Relaxed structures from a DFT study of an As vacancy near the interface of Al2O3 on Ga-terminated GaAs(001)

They can include metastable forms and reference structures, such as a clean host or a free molecule. Learned potentials proposed many of the starting structures, and made any amorphous part.

A periodic cell (Al56As47Ga56H2O95, charge +3), relaxed in HSE06:
256
Lattice="11.3358 0 0 0 11.3358 0 -0.0466 0.1965 31.2178" pbc="T T T"
Ga 8.664 8.705 0.138
Ga 8.161 2.75 0.228
Ga 2.571 8.828 0.214
O 1.727 4.095 0.26
Ga 5.797 5.507 0.297
Ga 0.129 11.257 0.292
Ga 5.266 0.476 0.47
Ga 2.866 2.906 0.962
As 9.812 4.299 1.363
As 1.254 7.156 1.453
As 7.064 7.274 1.464
As 4.101 10.06 1.692
As 9.894 10.061 1.726
As 1.335 1.336 1.899
As 6.965 1.472 1.856
As 4.373 4.452 1.935
Ga 11.227 2.983 2.939
Ga 8.462 5.753 2.869
Ga 2.69 5.851 2.987
Ga 11.297 8.539 3.015
Ga 5.61 8.608 2.96
Ga 8.45 0.056 3.155
Ga 5.709 2.98 3.293
Ga 2.784 11.352 3.267
As 1.332 4.36 4.418
As 9.852 7.13 4.417
As 4.161 7.232 4.43
As 9.856 1.574 4.468
As 7.143 4.452 4.536
As 7 9.965 4.495
As 4.209 1.519 4.579
As 1.323 9.925 4.559
Ga 11.257 0.107 5.849
Ga 5.59 5.811 5.833
Ga 8.454 8.552 5.847
Ga 5.62 0.073 5.92
Ga 2.749 2.965 5.874
Ga 8.494 2.975 5.908
Ga 11.281 5.765 5.853
Ga 2.787 8.577 5.931
As 1.349 1.51 7.294
As 7.05 1.534 7.292
As 4.193 4.383 7.287
As 9.893 4.366 7.343
As 1.356 7.165 7.333
As 7.011 7.189 7.306
As 9.865 10.002 7.281
As 4.193 10.011 7.351
Ga 8.459 0.106 8.645
Ga 2.739 0.08 8.709
Ga 5.614 2.938 8.653
Ga 11.313 2.94 8.703
Ga 2.796 5.778 8.721
Ga 8.453 5.797 8.692
Ga 5.604 8.583 8.727
Ga 11.287 8.614 8.719
As 9.908 1.441 10.132
As 4.172 1.557 10.11
As 1.381 4.35 10.125
As 6.977 4.388 10.131
As 9.852 7.203 10.147
As 7.104 10.015 10.117
As 4.186 7.203 10.189
As 1.361 10.013 10.205
Ga 8.743 3.207 11.22
Ga 5.354 11.156 11.258
Ga 2.718 2.909 11.545
Ga -0.002 5.81 11.502
Ga -0.011 0.108 11.646
Ga 5.623 5.832 11.604
Ga 2.778 8.601 11.646
Ga 8.434 8.578 11.589
As 4.119 4.376 12.894
As 9.948 4.355 12.937
As 1.39 1.536 13.048
As 1.342 7.146 13.043
As 6.993 7.264 13.039
As 9.905 9.948 13.017
As 4.27 10.047 13.079
Ga 8.491 5.787 14.224
Ga 2.863 0.173 14.443
Ga -0.012 2.98 14.437
Ga 2.766 5.729 14.463
Ga -0.001 8.565 14.534
Ga 5.556 8.562 14.605
Ga 5.136 3.283 14.729
Ga 8.77 10.95 14.864
As 7.035 4.433 15.573
As 9.909 1.506 15.826
As 9.836 7.025 15.841
As 1.61 9.95 15.8
As 3.992 7.205 15.914
As 1.362 4.315 15.978
As 4.074 1.607 16.062
As 7.048 9.888 16.174
Ga 8.236 2.886 16.932
Ga 0.271 0.174 17.021
Ga 5.596 5.826 17.081
Ga 5.851 0.42 17.295
Ga 0.174 5.984 17.368
Ga 8.21 7.925 17.427
Ga 2.327 2.733 17.702
Ga 2.61 8.624 17.81
O 7.025 1.783 17.889
O 0.884 7.7 17.916
H 5.015 4.677 17.964
O 6.64 7.126 17.983
O 1.289 1.225 18.226
O 11.179 10.389 18.44
O 8.727 3.714 18.453
O 4.311 8.418 18.618
O 4.782 11.285 18.707
O 11.264 5.078 18.934
O 9.419 7.967 18.894
Al 11.08 8.693 18.861
O 2.834 3.904 19.024
O 2.341 9.983 19.251
Al 7.535 2.427 19.543
Al 5.778 7.619 19.598
Al 1.109 11.271 19.626
Al 10.031 3.88 19.708
Al 4.087 9.763 19.816
O 6.381 3.777 20.074
Al 4.371 4.056 20.141
Al 5.19 0.815 20.162
Al 1.369 4.771 20.184
O 4.875 6.018 20.194
O 6.906 0.781 20.315
O 9.141 2.303 20.3
O 1.871 6.619 20.313
O 0.349 3.175 20.359
O 7.304 6.905 20.425
O 6.087 9.345 20.354
Al 8.849 7.671 20.633
O -0.027 8.605 20.616
O 4.331 2.251 20.735
Al 7.223 5.187 20.829
O 10.886 11.268 20.78
O 9.033 4.922 20.863
O 1.845 0.884 21.022
Al 3.456 6.676 21.079
O 3.938 8.408 21.136
O 8.722 9.361 21.107
Al 7.318 10.5 21.201
O 4.266 11.025 21.195
O 3.047 4.662 21.308
Al 9.733 1.124 21.363
Al 0.554 7.079 21.447
Al 10.375 9.8 21.625
Al 0.889 2.212 21.691
O 0.28 5.299 21.653
Al 3.363 1.198 21.87
O 9.874 7.134 22.066
O 8.556 0.231 22.214
Al 5.017 9.252 22.319
Al 9.972 5.258 22.417
O 6.738 5.189 22.53
O 10.756 1.848 22.62
O 2.173 2.718 22.83
O 6.459 10.317 22.825
O 3.542 6.567 22.933
O 1.04 7.676 23.043
Al 2.974 4.467 23.07
O 6.048 7.859 23.053
O 6.662 2.097 23.267
O 9.009 3.846 23.308
O 10.745 9.681 23.342
Al 5.383 6.174 23.363
O 3.986 0.83 23.48
Al 7.217 3.78 23.521
O 4.622 4.382 23.639
O 3.703 9.389 23.606
Al 7.656 0.331 23.76
Al 2.624 7.912 23.842
Al 10.641 7.611 23.861
Al 9.829 2.453 24.011
O 10.629 5.815 24.033
Al 7.156 8.824 24.12
O 1.486 0.668 24.286
Al 5.337 1.597 24.297
Al 0.378 10.648 24.495
Al 3.072 10.883 24.48
Al 1.529 2.55 24.636
O 2.009 4.424 24.571
O 8.248 10.169 24.554
O 8.774 7.797 24.693
O 8.754 1.379 24.834
O 11.15 3.073 24.96
O 1.762 9.665 25.028
O 5.3 6.277 25.106
O 6.426 0.475 25.213
O 6.815 4.206 25.161
Al 5.011 4.445 25.438
Al 10.87 4.792 25.407
O 4.677 2.637 25.522
O 2.306 7.167 25.496
Al 9.477 9.378 25.519
O 11.013 8.168 25.588
O 6.118 8.941 25.633
O 10.601 10.771 25.837
O 3.992 11.384 25.946
Al 2.235 5.444 26.033
O 9.392 5.126 26.331
Al 1.323 8.452 26.261
Al 7.789 1.143 26.421
O 2.023 2.286 26.386
Al 5.856 7.324 26.368
Al 5.652 10.509 26.381
Al 8.963 7.085 26.516
Al 3.703 1.72 26.61
Al 7.609 4.563 26.715
O 3.742 4.851 26.655
O 0.618 5.217 26.746
O 7.343 6.494 26.833
O 7.924 2.774 27.031
O 8.869 8.897 27.104
O 4.601 7.226 27.592
Al 10.534 11.084 27.565
O 6.677 11.489 27.613
O 9.068 0.678 27.804
Al 0.859 2.291 27.787
O 6.038 4.52 27.782
O 2.088 9.011 27.769
O 4.834 9.828 27.854
O 0.695 0.549 28.032
O 10.673 3.155 27.993
O 9.953 6.906 28
Al 10.405 5.163 28.09
O 4.351 1.671 28.221
Al 4.498 5.53 28.261
Al 9.012 2.65 28.418
Al 3.748 8.533 28.4
O 11.01 9.691 28.507
O 8.62 4.506 28.731
Al 9.663 8.539 28.757
Al 4.835 11.31 28.766
Al 1.426 10.353 28.911
O 1.857 2.826 29.134
O 3.04 5.361 29.135
Al 7.695 11.454 29.207
Al 6.946 4.861 29.265
O 3.028 11.283 29.293
Al 3.137 1.708 29.529
O 0.098 5.334 29.581
O 5.688 6.035 29.715
O 8.425 9.845 29.711
Al 1.712 4.566 29.797
O 8.293 1.849 29.873
O 3.528 8.468 30.079
O 6.013 11.45 30.081
H 10.759 0.977 30.396
O 9.783 7.726 30.467
O 1.174 10.148 30.698
O 6.91 4.239 30.909
O 3.934 1.966 31.056
Ga 10.855 6.263 31.11

A periodic cell (Al56As47Ga56H2O95, charge +2, net moment 1 μB), relaxed in HSE06:
256
Lattice="11.3358 0 0 0 11.3358 0 -0.0466 0.1965 31.2178" pbc="T T T"
Ga 8.671 8.702 0.143
Ga 8.166 2.748 0.236
Ga 2.574 8.826 0.216
O 1.729 4.087 0.254
Ga 5.803 5.506 0.304
Ga 0.136 11.255 0.3
Ga 5.269 0.474 0.473
Ga 2.869 2.904 0.966
As 9.819 4.296 1.37
As 1.26 7.154 1.46
As 7.072 7.271 1.472
As 4.107 10.056 1.696
As 9.901 10.057 1.732
As 1.341 1.334 1.907
As 6.97 1.468 1.862
As 4.377 4.449 1.94
Ga 8.469 5.749 2.885
Ga 11.231 2.977 2.957
Ga 2.698 5.849 3.004
Ga 11.304 8.535 3.029
Ga 5.617 8.605 2.975
Ga 8.457 0.051 3.169
Ga 5.712 2.976 3.306
Ga 2.791 11.348 3.279
As 1.339 4.355 4.43
As 9.858 7.127 4.43
As 4.17 7.229 4.444
As 9.862 1.567 4.484
As 7.147 4.446 4.548
As 7.008 9.961 4.508
As 4.215 1.514 4.591
As 1.331 9.922 4.571
Ga 5.629 0.071 5.942
Ga 11.269 0.103 5.876
Ga 2.754 2.958 5.897
Ga 8.496 2.967 5.929
Ga 5.599 5.808 5.858
Ga 11.287 5.76 5.873
Ga 8.46 8.546 5.87
Ga 2.795 8.575 5.951
As 1.364 1.502 7.321
As 7.054 1.531 7.315
As 4.2 4.376 7.304
As 1.363 7.16 7.345
As 7.018 7.185 7.33
As 9.869 9.998 7.298
As 9.899 4.358 7.356
As 4.204 10.007 7.368
Ga 2.764 0.077 8.749
Ga 8.462 0.099 8.677
Ga 5.615 2.934 8.69
Ga 11.314 2.932 8.728
Ga 2.802 5.773 8.742
Ga 8.46 5.783 8.719
Ga 11.295 8.609 8.74
Ga 5.613 8.588 8.76
As 9.913 1.436 10.149
As 1.386 4.343 10.139
As 7.107 10.014 10.144
As 4.199 1.544 10.154
As 6.986 4.377 10.156
As 4.192 7.197 10.203
As 9.859 7.194 10.158
As 1.371 10.007 10.218
Ga 8.71 3.154 11.286
Ga 5.446 11.215 11.378
Ga 0.001 5.802 11.52
Ga 2.726 2.904 11.565
Ga 5.629 5.828 11.627
Ga 8.464 8.59 11.608
Ga 11.313 0.08 11.665
Ga 2.782 8.593 11.665
As 4.139 4.356 12.912
As 9.942 4.354 12.948
As 6.991 7.28 13.047
As 9.881 9.972 13.046
As 1.375 1.536 13.055
As 1.338 7.144 13.058
As 4.261 10.039 13.092
Ga 8.48 5.789 14.231
Ga 2.857 0.173 14.448
Ga 11.293 2.97 14.462
Ga 2.774 5.712 14.467
Ga 11.303 8.589 14.531
Ga 8.446 11.239 14.546
Ga 5.56 8.593 14.638
Ga 5.228 3.183 14.664
As 7.031 4.433 15.583
As 9.865 1.477 15.783
As 9.83 7.036 15.837
As 1.588 9.957 15.797
As 3.992 7.2 15.911
As 1.357 4.316 15.971
As 4.079 1.605 16.053
As 7.084 9.932 16.125
Ga 8.242 2.868 16.916
Ga 0.222 0.179 16.996
Ga 5.603 5.828 17.071
Ga 5.844 0.393 17.273
Ga 0.163 5.984 17.354
Ga 8.2 7.978 17.395
Ga 2.325 2.728 17.674
Ga 2.614 8.614 17.77
O 7.009 1.777 17.886
O 0.884 7.694 17.912
H 5.024 4.7 17.99
O 6.643 7.145 17.972
O 1.267 1.229 18.205
O 11.164 10.396 18.434
O 8.715 3.695 18.455
O 4.304 8.41 18.633
O 4.784 11.258 18.704
Al 11.079 8.698 18.842
O 11.253 5.076 18.928
O 9.413 7.984 18.88
O 2.823 3.896 19.018
O 2.325 9.984 19.233
Al 7.534 2.43 19.524
Al 5.785 7.616 19.576
Al 1.102 11.28 19.593
Al 10.023 3.875 19.699
Al 4.05 9.756 19.812
Al 5.192 0.802 20.143
O 6.377 3.777 20.074
Al 4.369 4.051 20.119
Al 1.365 4.764 20.163
O 4.884 6.033 20.202
O 6.907 0.767 20.317
O 9.129 2.304 20.31
O 1.867 6.607 20.301
O 0.338 3.172 20.356
O 7.313 6.904 20.414
O 6.066 9.323 20.408
Al 8.855 7.677 20.612
O -0.032 8.601 20.604
O 4.334 2.242 20.716
Al 7.221 5.189 20.82
O 10.885 11.271 20.778
O 9.032 4.918 20.861
O 1.843 0.886 21.008
Al 3.452 6.68 21.065
O 8.721 9.363 21.107
O 3.879 8.422 21.15
Al 7.318 10.501 21.208
O 4.263 11.023 21.191
O 3.055 4.658 21.296
Al 9.73 1.122 21.361
Al 0.555 7.076 21.432
Al 10.38 9.798 21.611
Al 0.887 2.209 21.68
O 0.283 5.296 21.65
Al 3.365 1.193 21.85
O 9.874 7.135 22.058
O 8.556 0.233 22.221
Al 5.02 9.254 22.284
Al 9.974 5.26 22.407
O 6.741 5.192 22.527
O 10.757 1.845 22.62
O 2.166 2.723 22.822
O 6.462 10.318 22.837
O 3.54 6.557 22.926
O 1.042 7.678 23.03
O 6.043 7.861 23.045
Al 2.975 4.47 23.055
O 6.665 2.099 23.268
O 9.01 3.849 23.31
Al 5.383 6.176 23.348
O 10.743 9.681 23.335
O 3.983 0.839 23.47
Al 7.219 3.784 23.516
O 4.623 4.377 23.631
O 3.713 9.393 23.603
Al 7.656 0.336 23.762
Al 10.643 7.615 23.847
Al 2.632 7.915 23.819
Al 9.831 2.455 24.007
O 10.627 5.818 24.028
Al 7.144 8.841 24.106
O 1.486 0.671 24.28
Al 5.334 1.603 24.288
Al 0.378 10.651 24.485
Al 3.076 10.884 24.466
Al 1.53 2.553 24.624
O 2.014 4.425 24.564
O 8.245 10.177 24.563
O 8.774 7.802 24.689
O 8.756 1.385 24.837
O 11.152 3.076 24.956
O 1.762 9.671 25.018
O 5.3 6.277 25.095
O 6.423 0.483 25.214
O 6.813 4.205 25.159
Al 5.008 4.447 25.425
Al 10.871 4.795 25.399
O 4.675 2.64 25.519
O 2.312 7.171 25.482
Al 9.478 9.377 25.512
O 11.015 8.168 25.579
O 6.115 8.944 25.629
O 10.604 10.771 25.832
O 3.99 11.385 25.938
Al 2.238 5.448 26.021
Al 1.327 8.454 26.245
O 9.393 5.125 26.329
Al 7.789 1.145 26.419
O 2.023 2.286 26.379
Al 5.856 7.325 26.356
Al 5.65 10.513 26.375
Al 8.964 7.088 26.508
Al 3.701 1.719 26.603
O 3.746 4.857 26.65
Al 7.608 4.564 26.711
O 0.621 5.221 26.738
O 7.343 6.496 26.825
O 7.924 2.775 27.035
O 8.874 8.899 27.102
O 4.607 7.227 27.589
Al 10.535 11.08 27.56
O 6.678 11.488 27.612
O 9.07 0.676 27.802
Al 0.861 2.29 27.78
O 6.044 4.522 27.787
O 2.088 9.011 27.759
O 4.833 9.831 27.85
O 0.695 0.548 28.028
O 10.675 3.155 27.99
O 9.952 6.906 27.995
Al 10.408 5.164 28.087
O 4.351 1.671 28.215
Al 4.505 5.531 28.259
Al 9.015 2.652 28.419
Al 3.747 8.535 28.392
O 11.012 9.691 28.508
O 8.625 4.507 28.734
Al 9.665 8.538 28.756
Al 4.839 11.312 28.763
Al 1.427 10.351 28.909
O 1.859 2.825 29.127
O 3.049 5.355 29.136
Al 7.698 11.453 29.206
Al 6.952 4.861 29.269
O 3.029 11.283 29.288
Al 3.139 1.708 29.526
O 0.104 5.336 29.577
O 5.695 6.037 29.719
O 8.428 9.843 29.712
Al 1.716 4.564 29.793
O 8.296 1.848 29.874
O 3.521 8.47 30.07
O 6.015 11.451 30.08
H 10.766 0.974 30.401
O 9.788 7.723 30.465
O 1.179 10.147 30.697
O 6.915 4.236 30.911
O 3.936 1.964 31.053
Ga 10.862 6.259 31.114

A periodic cell (Al56As47Ga56H2O95, charge +1), relaxed in HSE06:
256
Lattice="11.3358 0 0 0 11.3358 0 -0.0466 0.1965 31.2178" pbc="T T T"
Ga 8.16 2.761 0.249
O 1.732 4.106 0.24
Ga 8.67 8.715 0.153
Ga 2.566 8.844 0.229
Ga 5.8 5.524 0.312
Ga 0.132 11.278 0.311
Ga 5.261 0.496 0.485
Ga 2.862 2.927 0.972
As 9.806 4.316 1.39
As 1.249 7.179 1.479
As 7.062 7.293 1.484
As 4.093 10.082 1.711
As 9.891 10.085 1.741
As 1.333 1.362 1.92
As 6.955 1.499 1.882
As 4.365 4.476 1.95
Ga 8.456 5.776 2.915
Ga 11.22 3.001 2.988
Ga 2.694 5.881 3.034
Ga 5.609 8.637 2.999
Ga 11.294 8.569 3.057
Ga 8.447 0.08 3.192
Ga 2.78 0.045 3.303
Ga 5.699 3.018 3.337
As 9.846 1.6 4.512
As 1.328 4.387 4.451
As 9.842 7.164 4.453
As 4.16 7.269 4.473
As 6.996 9.996 4.532
As 4.205 1.548 4.615
As 7.126 4.495 4.589
As 1.316 9.964 4.603
Ga 11.254 0.146 5.928
Ga 2.745 2.995 5.93
Ga 11.274 5.796 5.898
Ga 5.594 5.878 5.927
Ga 8.444 8.583 5.912
Ga 5.622 0.114 5.983
Ga 8.466 2.994 5.966
Ga 2.791 8.624 5.99
As 4.192 4.413 7.331
As 9.838 10.042 7.341
As 1.365 1.539 7.362
As 7.043 1.559 7.367
As 9.872 4.402 7.37
As 1.348 7.204 7.363
As 6.989 7.29 7.413
As 4.197 10.056 7.411
Ga 5.567 2.944 8.745
Ga 11.294 2.976 8.741
Ga 8.438 5.837 8.742
Ga 2.787 0.13 8.82
Ga 8.408 0.093 8.773
Ga 2.797 5.825 8.761
Ga 11.276 8.65 8.768
Ga 5.627 8.752 8.908
As 1.343 4.412 10.133
As 9.909 1.464 10.163
As 4.205 1.558 10.236
As 6.969 4.415 10.158
As 4.194 7.242 10.219
As 9.815 7.262 10.185
As 1.364 10.037 10.239
As 6.986 10.261 10.383
Ga 8.698 3.191 11.276
Ga 2.72 2.989 11.523
Ga 11.311 5.863 11.53
Ga 5.583 5.827 11.648
Ga 8.369 8.659 11.607
Ga -0.003 0.135 11.688
Ga 2.815 8.651 11.684
Ga 5.67 0.518 11.989
As 4.163 4.313 12.939
As 9.955 4.363 12.94
As 9.906 9.951 13.034
As 1.439 1.541 13.055
As 1.385 7.138 13.052
As 6.996 7.252 13.062
As 4.31 10.083 13.059
Ga 5.528 2.583 14.034
Ga 8.44 5.701 14.261
Ga -0.016 2.946 14.417
Ga 2.893 0.109 14.473
Ga 2.809 5.657 14.462
Ga -0.015 8.527 14.523
Ga 5.53 8.58 14.586
Ga 8.72 10.99 14.826
As 6.907 4.23 15.38
As 9.896 1.503 15.834
As 9.826 6.975 15.823
As 1.576 9.916 15.79
As 4.155 1.633 15.924
As 4.003 7.164 15.906
As 1.363 4.289 15.958
As 7.047 9.868 16.165
Ga 8.174 2.893 16.881
Ga 0.263 0.163 16.996
Ga 5.61 5.7 16.965
Ga 5.8 0.403 17.23
Ga 0.17 5.951 17.338
Ga 8.204 7.9 17.376
Ga 2.394 2.701 17.61
Ga 2.63 8.572 17.733
O 6.997 1.755 17.88
O 6.654 7.033 17.919
O 0.887 7.661 17.909
H 5.071 4.625 17.972
O 1.326 1.202 18.189
O 8.69 3.686 18.435
O 11.181 10.382 18.439
O 4.325 8.373 18.62
O 4.786 11.229 18.688
Al 11.088 8.676 18.827
O 11.251 5.047 18.919
O 9.417 7.965 18.87
O 2.839 3.861 18.994
O 2.342 9.948 19.221
Al 7.537 2.408 19.498
Al 5.794 7.558 19.513
Al 1.132 11.254 19.576
Al 10.018 3.852 19.673
Al 4.067 9.722 19.79
Al 5.203 0.774 20.117
O 6.381 3.749 20.074
Al 4.373 4.024 20.091
Al 1.367 4.731 20.144
O 4.888 6.006 20.182
O 6.914 0.739 20.31
O 9.137 2.276 20.278
O 0.34 3.146 20.349
O 1.87 6.577 20.288
O 7.32 6.879 20.383
O 6.066 9.287 20.398
Al 8.856 7.663 20.595
O -0.029 8.577 20.595
O 4.343 2.211 20.7
Al 7.224 5.166 20.803
O 10.896 11.256 20.779
O 9.034 4.888 20.852
O 1.854 0.858 21.007
Al 3.458 6.66 21.042
O 3.862 8.403 21.144
O 8.726 9.347 21.102
Al 7.318 10.478 21.195
O 4.281 10.993 21.18
Al 9.732 1.105 21.346
O 3.062 4.629 21.278
Al 0.562 7.053 21.417
O 0.286 5.276 21.644
Al 10.389 9.78 21.598
Al 0.892 2.183 21.671
Al 3.384 1.16 21.829
O 9.868 7.116 22.048
O 8.556 0.224 22.215
Al 5.016 9.238 22.258
Al 9.975 5.244 22.392
O 6.742 5.183 22.515
O 10.754 1.832 22.611
O 2.158 2.715 22.819
O 6.464 10.298 22.83
O 3.539 6.535 22.909
Al 2.975 4.454 23.038
O 1.041 7.662 23.018
O 6.038 7.849 23.038
O 6.663 2.09 23.266
O 9.006 3.838 23.306
Al 5.383 6.164 23.334
O 10.742 9.667 23.328
O 3.983 0.824 23.459
Al 7.215 3.777 23.51
O 4.624 4.362 23.621
O 3.71 9.379 23.592
Al 7.655 0.33 23.753
Al 10.64 7.603 23.835
Al 2.635 7.896 23.797
Al 9.829 2.444 23.996
O 10.623 5.807 24.02
Al 7.133 8.842 24.094
O 1.482 0.664 24.273
Al 5.329 1.593 24.283
Al 0.374 10.644 24.476
Al 3.073 10.872 24.456
Al 1.525 2.549 24.613
O 2.018 4.418 24.555
O 8.241 10.171 24.559
O 8.77 7.796 24.686
O 8.753 1.378 24.833
O 11.147 3.07 24.95
O 1.759 9.668 25.012
O 5.292 6.27 25.083
O 6.42 0.476 25.21
O 6.808 4.201 25.155
Al 5.001 4.439 25.413
Al 10.86 4.789 25.395
O 4.668 2.631 25.513
O 2.311 7.165 25.469
Al 9.475 9.37 25.503
O 11.014 8.16 25.571
O 6.106 8.943 25.624
O 10.601 10.764 25.825
O 3.984 11.379 25.931
Al 2.234 5.442 26.011
Al 1.328 8.449 26.233
O 9.385 5.125 26.327
Al 5.846 7.322 26.343
Al 7.785 1.141 26.415
O 2.015 2.283 26.372
Al 5.645 10.511 26.376
Al 8.954 7.087 26.504
Al 3.692 1.712 26.597
O 3.744 4.854 26.64
Al 7.599 4.562 26.711
O 0.616 5.217 26.729
O 7.332 6.495 26.818
O 7.915 2.772 27.031
O 8.87 8.9 27.097
O 4.6 7.232 27.582
Al 10.528 11.078 27.554
O 6.674 11.488 27.611
O 9.066 0.679 27.799
Al 0.852 2.292 27.774
O 6.035 4.523 27.787
O 2.08 9.012 27.751
O 4.825 9.834 27.852
O 0.685 0.55 28.023
O 10.665 3.158 27.988
O 9.938 6.907 27.994
Al 10.394 5.166 28.089
O 4.341 1.671 28.211
Al 4.494 5.535 28.251
Al 9.005 2.651 28.419
Al 3.736 8.536 28.391
O 11.004 9.692 28.509
O 8.611 4.509 28.726
Al 9.655 8.54 28.758
Al 4.826 11.313 28.77
Al 1.417 10.353 28.913
O 1.852 2.835 29.116
O 3.021 5.379 29.103
Al 7.687 11.459 29.212
Al 6.939 4.864 29.272
O 3.017 11.292 29.287
Al 3.129 1.717 29.526
O 0.087 5.342 29.578
O 5.674 6.034 29.72
O 8.419 9.85 29.712
Al 1.704 4.576 29.781
O 8.286 1.855 29.876
O 3.5 8.489 30.068
O 6.003 11.463 30.084
H 10.772 0.994 30.403
O 9.78 7.732 30.467
O 1.168 10.164 30.701
O 6.913 4.251 30.915
O 3.926 1.982 31.05
Ga 10.856 6.268 31.129
